Calculated properties

Crystal; Symmetry; System; Theory; Remark; Effective mass of electrons [mₑ]
C2HCl5; Pnma; +0.8% uniaxial strain along [001]; r²SCAN+D3(BJ); -; 1.77
monoclinic La2 Nb1 O8 Ta1; #5; -0.8% biaxial strain parallel to (100); PBEsol; doubtful; 1.34
hexagonal As1 Ba1 Ca1 H1; #186; -; HLE17; -; 1.40
trigonal Cl6 Mo1; #162; P = 1 GPa; mBJ; -; 1.48
monoclinic C6H21GaN3P; #9; -; LDA; -; 0.91
monoclinic Al2 S1 Se2; #9; uniaxial [001] strain of -1%; GLLB-SC; -; 0.28
monoclinic As4 Ga2 In3 P1; #8; -; SCAN+rVV10; -; 0.02
trigonal Ag1 Cl6 Rb1 Si1; #149; -; LDA; -; 0.76